DFT results

[HSE06] MgIn8 (I4/mmm), (001) face, 9.8 Å film (remark: doubtful): density of states within about 0.2 eV of the Fermi level = 0.335 states/eV per atom
[HSE06] Sc4BBrCl4 (C2/m), neutral B_{Cl} center (4-fold site), 30-atom cell, from the pure elements (remark: doubtful: it includes the strain energy of another functional's geometry): defect formation energy = 5.0 eV
[rev-vdW-DF2] Y8GaTe4S3 (R-3m), Se_{Te} center (site 1 of 2), 1 in 8 (remark: doubtful: it includes the strain energy of another functional's geometry): substitution energy = -0.8 eV
[PBEsol] La2Zn4SnGe3 (C222), Al_{Ge} center (4-fold site), 1 in 9: substitution energy = -0.2 eV
[mBJ] Na2CdSiSe4 (I-4), Bi_{Si} center, 1 in 4: net spin moment of the cell = 1 μB, largest spin moment on one atom = 0.179 μB
[r2SCAN] WRh3Al2 (P4/mmm): lattice constant a = 2.865 Å, lattice constant c = 9.967 Å, density = 11.09 g/cm³, mean distance to the nearest neighbour = 2.589 Å, shortest distance between two atoms = 2.554 Å
[PBEsol] La4Cs4SeS3Te4 (R3m): mean electron mass = 0.55 m_e
[HSE06] Sc2ZrPd (P4/mmm), (110) face, 7.0 Å film: density of states within about 0.2 eV of the Fermi level = 0.955 states/eV per atom
[HSE12s] Sb4Te3 (R-3m), Se_{Te} center (3-fold site), 16.7% Se: calculated gap between filled and empty levels = 0.142 eV
[PBEsol] Ta5VMo4 (P4/mmm), (110) face, 9.0 Å film: work function = 4.7 eV
[PET-MAD-S 1.6 (machine-learned potential)] ScAu2Si (Cmcm): volume = 18 Å³/atom
[HSE06] ScIn3GaN5 (R3m), (11-20) face, 3.4 Å film: surface energy = 1.2 J/m2
[r2SCAN+D3(BJ)] SrHOBr (C2/m): energy of formation = -2.3 eV/atom
[OFR2] CrPdAs (P-62m): density of states within about 0.4 eV of the Fermi level = 0.325 states/eV per atom, spin polarisation near the Fermi level = 5.54 %, largest spin moment on one atom = 3.068 μB
[PBEsol] Ti2VN3 (P21/m): lattice constant a = 5.095 Å, lattice constant b = 2.943 Å, lattice constant c = 7.207 Å, density = 5.798 g/cm³, mean distance to the nearest neighbour = 2.050 Å, β of the conventional cell = 90.14 °
[PBEsol] Sr3Cu4Al2 (C2/m), (110) surface, 8.0 Å film: surface energy = 1.0 J/m2
[HSE06] KZn4P3 (R-3m), Se_{P} center (6-fold site), 1 in 12: calculated widest gap near the Fermi level = 0.862 eV, calculated gap between filled and empty levels = 0.000 eV
[HSE06] LaSc3Al4O12 (Im-3m) (remark: doubtful: it includes the strain energy of another functional's geometry): energy of mixing from LaAlO3 and ScAlO3 in the Pm-3m structure = 10.99 meV/atom
[r2SCAN] NbCoAl (I4mm), Ta_{Nb} center, 1 in 9: lattice constant a = 2.898 Å, lattice constant c = 10.15 Å, mean distance from the doped site to its 14 nearest neighbours = 2.865 Å, change in volume per atom = -0.095 %
[HISS] CaGe2P2 (R-3m), neutral Ar_{i} center, 35-atom cell: density of states within about 0.4 eV of the Fermi level = 0.074 states/eV per atom
[r2SCAN+D3(BJ)-ATM] ilmenite-type ZnSnO3 (R-3), Y substituting for Sn, 1 in 8: net spin moment of the cell = 1 μB, largest spin moment on one atom = 0.100 μB
[HSE06+D3(BJ)] W2ReS3Se3 (Cm): density of states within about 0.2 eV of the Fermi level = 0.261 states/eV per atom
[r2SCAN+SOC] Y5Au4Al (P4/mmm), (110) face, 5.0 Å film (remark: doubtful): density of states within about 0.2 eV of the Fermi level = 1.010 states/eV per atom
[PBEsol] Sc4TiAl3 (P4/mmm), neutral Ti_{Al} center (site 1 of 3), 32-atom cell: mean outward shift of the defect site's first shell of neighbours = 0.007 Å, largest shift of a host atom = 0.264 Å
[r2SCAN+D3(BJ)] Sn3S4Se2 (P3m1), Sb_{Se} center (site 1 of 2), 25% Sb: calculated gap between filled and empty levels = 0.000 eV
[PBEsol+U] infinite-layer SrCuO2 (P4/mmm): density of states within about 0.4 eV of the Fermi level = 0.204 states/eV per atom
[LDA] Ca2AgCu4Ga3 (C222), Al_{Ga} center (5-fold site), 1 in 9: density of states within about 0.4 eV of the Fermi level = 0.438 states/eV per atom
[OFR2] Ti3Al7 (P-1), neutral Al-on-Ti antisite (next to 10 Al and 2 Ti), 30-atom cell, Al-rich (remark: doubtful: it includes the strain energy of another functional's geometry): defect formation energy = 0.0 eV
[optB86b-vdW] P2WO8 (P-3m1), two-dimensional (2D) nanosheet, 2 layers: electron affinity = 8.1 eV
[HLE17] Fe3Co3Ni4 (P3m1), Cu_{Ni} center (next to 3 Fe and 9 Ni), 6.25% Cu: density of states within about 0.4 eV of the Fermi level = 0.880 states/eV per atom, spin polarisation near the Fermi level = -74.26 %, largest spin moment on one atom = 2.789 μB
[MACE-MPA-0 (machine-learned potential)] AgCo4MnTe7Se (R3m): bulk modulus = 61 GPa
[HISS] TiGeO4 (C2/m), (110) face, 3.5 Å film: electron affinity = 4.1 eV